Calculated properties

Within PBEsol on rescaled r²SCAN geometries, the bound H–vacancy pair, with the vacancy on the Si site, in titanium disilicide (#70) (H neighboring 1 Si and 2 Ti, vacancy creation included, reference states: H2(g) for added H, elemental silicon for removed Si) (remark: not checked against measurements) is found to have a dissolution energy neglecting zero-point vibrations of 2.51 eV and a solution energy including r2SCAN zero-point energy of 2.55 eV. One H2 molecule in FSG (SiOF) with 7 at.% F (modeled as Si36F8O68) (lowest-energy site in one cell, centered 2.77 Å from the nearest atom of the pristine glass, shortest contact H–F 2.61 Å) was studied in r²SCAN+rVV10 (remark: not checked against measurements; the glass is a bond-switching model), where its energy of solution from the gas phase (negative if energetically favourable) equals -0.12 eV and its change in zero-point energy on dissolution equals 0.07 eV. Within HSE06 on r²SCAN geometries, amorphous HfSiO4 with one added Rh atom (q = +1, midgap Fermi level, mean over the most stable site in each supercell) (remark: not checked against measurements; a learned potential made the glass) is found to have an incorporation energy relative to an isolated Rh atom of -2.76 eV. F trapped at a vacancy of Si in NiSi (Pnma) (F next to 3 Ni, including the vacancy's formation, F taken from HF with release of H2, removed Si referred to the pure element) was studied in RPBE on rescaled r²SCAN geometries (remark: not checked against measurements), where its dissolution energy neglecting zero-point vibrations equals 2.93 eV and its solution energy including r2SCAN zero-point energy equals 2.87 eV. Within r²SCAN+rVV10 on r²SCAN geometries, an added ruthenium atom in sp²-hybridized amorphous BN (q = +1, midgap Fermi level, mean over the most stable site in each supercell) (remark: not checked against measurements; the glass is a bond-switching model; the glass settled further in some cells) is found to have an incorporation energy with respect to bulk Ru of 2.68 eV and an incorporation energy relative to an isolated Ru atom of -3.99 eV. Within RPBE on r²SCAN geometries, amorphous W2C with one added Na atom (relaxation started from the biggest holes in the network, averaged over sites) (remark: not checked against measurements; a learned potential made the glass; the glass settled further at some sites) is found to have an incorporation energy with respect to bulk Na of 2.68 eV. amorphous Zn2SiO4 with one added Ru atom (q = -1, midgap Fermi level, mean over the most stable site in each supercell) was studied in DD-PBE0 on r²SCAN geometries (remark: not checked against measurements; a learned potential made the glass; charge or spin leaves the guest in some cells; an electronic state is unsure), where its incorporation energy relative to an isolated Ru atom equals 0.12 eV. Within DD-PBE0 on r²SCAN geometries, an interstitial Co impurity in hydrogenated silicon nitride dielectric (amorphous SiN:H, [H] = 20 at.%) (q = +2, midgap Fermi level, mean over the most stable site in each supercell) (remark: not checked against measurements; the glass is a bond-switching model; the glass settled further in some cells; the guest binds to a flaw of the glass in some cells; this method may prefer other sites) is found to have an incorporation energy relative to an isolated Co atom of -1.36 eV. One CO2 molecule in SiOCN glass (H atomic fraction 11%, model stoichiometry Si40O40N18C10H14) (lowest-energy site in one cell, centered 2.66 Å from the nearest atom of the pristine glass, shortest contact O–H 2.09 Å) was studied in PBE0-D3(BJ) on r²SCAN+rVV10 geometries (remark: not checked against measurements; the glass is a bond-switching model; for the intact gas, which may also react with the glass), where its energy of solution from the gas phase (negative if energetically favourable) equals -0.44 eV. Ag_{i} in Ti2CN (#141) (alloy with an ordered atomic arrangement) was studied in optB86b-vdW on r²SCAN geometries (remark: not checked against measurements; it pushes an atom of C off its site), where its E_sol(Ag) vs. bulk Ag equals 10.42 eV. Si_{Hf} in hafnium(III) nitride (#225) was studied in optB86b-vdW on r²SCAN geometries (remark: not checked against measurements), where its dissolution energy of Si with elemental bulk Si and Hf as reference states equals 4.69 eV. Within RPBE on r²SCAN geometries, Li_{i} in TiAlN2 (#141) (alloy with an ordered atomic arrangement) (remark: not checked against measurements) is found to have an E_sol(Li) vs. bulk Li of 4.29 eV. Within RPBE on r²SCAN geometries, Cu_{C} in hafnium(IV) carbide (#225) (chemical potentials bounded by the elemental phases or spontaneous vacancy formation, competing compounds not considered) (remark: not checked against measurements) is found to have a Cu impurity formation energy in the Hf-rich limit, referenced to bulk Cu of 2.19 eV and a Cu impurity formation energy in the C-rich limit, referenced to bulk Cu of 3.31 eV. Within PBEsol on r²SCAN geometries, low-density a-SiO2 with one extra Mg atom (q = +2, midgap Fermi level, mean over the most stable site in each supercell) (remark: not checked against measurements; the glass is a bond-switching model) is found to have an incorporation energy with respect to bulk Mg of 0.29 eV and an incorporation energy relative to an isolated Mg atom of -1.42 eV. Within DD-PBE0 on r²SCAN geometries, an extra Zn atom in organosilicate glass (SiCOH) with CH2 as a quarter of its bridges (charge +2, Fermi level at mid-gap, mean over cells' lowest sites) (remark: not checked against measurements; the glass is a bond-switching model) is found to have an incorporation energy relative to an isolated Zn atom of 1.89 eV. Ru_{N} in tantalum(III) nitride (#187) was studied in optB86b-vdW on r²SCAN geometries (remark: not checked against measurements; may not be converged with the cell's size), where its Ru impurity formation energy, referenced to bulk Ru and N2 equals 10.87 eV.